Computed values

r2SCAN meta-GGA predicts that S substituting for F in LiF2H (R-3m) (1 in 16) has a net spin magnetisation per cell of 1 μB.

HLE17 predicts that Nb substituting for Al (15-fold site) in Fe3Al2Si3 (P-1) (1 in 8) (remark: doubtful) has a net spin magnetisation per cell of 2 μB and a maximum site-projected spin moment of 1.354 μB.

HSE06 hybrid DFT gives a zinc substitutional on nickel in tetragonal Cr2NiS4 (#141) (site fraction 1/4) (remark: doubtful) a net spin magnetisation per cell of 18 μB and a maximum site-projected spin moment of 2.954 μB.

HSE06 hybrid DFT gives Ge substituting for Fe in Fe2O3 (R-3c) (1 in 16) a net spin magnetisation per cell of 70 μB and a maximum site-projected spin moment of 4.143 μB.

r2SCAN+rVV10 gives Pd substituting for Cu in stannite Cu2CdSnSe4 (I-42m) (1 in 8) (remark: doubtful) a net spin magnetisation per cell of 0.333 μB and a maximum site-projected spin moment of 0.138 μB.

r2SCAN meta-GGA predicts that a silicon substitutional on boron in cubic Ca4LiB3N6 (#229) (site fraction 1/6) has a net spin magnetisation per cell of 1 μB and a maximum site-projected spin moment of 0.158 μB.

r2SCAN meta-GGA predicts that a sulfur substitutional on oxygen (site 2 of 3) in double perovskite MoLa2LiO6 (site fraction 1/24) has a net spin magnetisation per cell of 4 μB and a maximum site-projected spin moment of 0.558 μB.

r2SCAN meta-GGA predicts that Sn substituting for As in Cd3AsI3 (Pm) (1 in 4) has a net spin magnetisation per cell of 1 μB and a maximum site-projected spin moment of 0.186 μB.

TM gives a silver substitutional on manganese in trigonal Bi2Mn2Ca (#164) (site fraction 1/12) (remark: doubtful: the moment doesn't fit the electron count, so bands are partly filled on this k-mesh) a net spin magnetisation per cell of 4.967 μB and a maximum site-projected spin moment of 4.118 μB.

r2SCAN meta-GGA gives an indium substitutional on cadmium (site 1 of 2) in tetragonal Cd3MgTe4 (#121) (site fraction 1/12) (remark: doubtful) a net spin magnetisation per cell of 0.500 μB and a maximum site-projected spin moment of 0.130 μB.

PBEsol+SOC predicts that a zinc substitutional on silicon (site 1 of 2) in α-silicon nitride (site fraction 1/12) (remark: doubtful: the moment doesn't fit the electron count, so bands are partly filled on this k-mesh) has a net spin magnetisation per cell of 1.576 μB, a maximum site-projected spin moment of 0.299 μB and a magnitude of the largest atomic orbital magnetic moment of 0.007 μB.

DFT-LDA gives a selenium substitutional on iodine (5-fold site) in tetragonal K2PtI6 (potassium hexaiodoplatinate(IV)) (#128) (site fraction 1/24) a net spin magnetisation per cell of 1 μB and a maximum site-projected spin moment of 0.638 μB.

DFT (PBEsol) predicts that a neutral S-on-Br antisite in NaSO2Br (P21/m) (30-atom cell) has a net spin magnetisation per cell of 1 μB and a maximum site-projected spin moment of 0.160 μB.

DFT (PBEsol) gives an antimony substitutional on zinc (4-fold site) in orthorhombic Zn4As2Se (#63) (site fraction 1/16) (remark: doubtful: the moment doesn't fit the electron count, so bands are partly filled on this k-mesh) a net spin magnetisation per cell of 0.582 μB and a maximum site-projected spin moment of 0.145 μB.

vdW-DF2 predicts that an antimony substitutional on tungsten in hexagonal VMo2WTe8 (#187) (site fraction 1/4) (remark: doubtful: the moment doesn't fit the electron count, so bands are partly filled on this k-mesh) has a net spin magnetisation per cell of 4.13 μB and a maximum site-projected spin moment of 0.958 μB.

DFT (PBEsol) predicts that an indium substitutional on tantalum in LiNbO3-type lithium tantalate (site fraction 1/8) has a net spin magnetisation per cell of 2 μB and a maximum site-projected spin moment of 0.329 μB.

PBEsol+SOC predicts that a rhenium substitutional on titanium in tetragonal STO (site fraction 1/8) (remark: doubtful: the moment doesn't fit the electron count, so bands are partly filled on this k-mesh) has a net spin magnetisation per cell of 2.538 μB, a maximum site-projected spin moment of 1.498 μB and a magnitude of the largest atomic orbital magnetic moment of 0.143 μB.

DFT (PBEsol) gives a neutral Cu interstitial in Sr2MgS3 (P-3m1) (24-atom cell) (remark: doubtful) a net spin magnetisation per cell of 0.100 μB and a maximum site-projected spin moment of 0.004 μB.

HSE06+D3(BJ) gives a phosphorus substitutional on sulfur (site 4 of 5) in trigonal Mo3ZrS5Te3 (#156) (site fraction 1/20) (remark: doubtful: the run may have ended in a false, metastable or unconverged electronic or spin state) a net spin magnetisation per cell of 0.726 μB and a maximum site-projected spin moment of 0.178 μB.

DFT (PBEsol) gives a fluorine substitutional on oxygen (site 4 of 6) in orthorhombic ZrW2O8 (zirconium tungstate) (#31) (site fraction 1/32) a net spin magnetisation per cell of 1 μB and a maximum site-projected spin moment of 0.221 μB.

r2SCANh gives a germanium substitutional on niobium in rhombohedral potassium niobium oxide (site fraction 1/7) (remark: doubtful) a net spin magnetisation per cell of 0.500 μB and a maximum site-projected spin moment of 0.030 μB.

MGGAC predicts that a neutral O vacancy (site 1 of 5) in ZnTe2V2O10 (P-1) (30-atom cell) has a net spin magnetisation per cell of 1.983 μB and a maximum site-projected spin moment of 0.999 μB.

vdW-DF-C09 gives a neutral bromine interstitial in orthorhombic TaCl3Br (#71) (calculated in a cell of 30 atoms) a net spin magnetisation per cell of 1 μB and a maximum site-projected spin moment of 0.384 μB.

DFT-LDA gives Ga substituting for Si in SiO2 (I-42d) (1 in 16) a net spin magnetisation per cell of 1 μB and a maximum site-projected spin moment of 0.084 μB.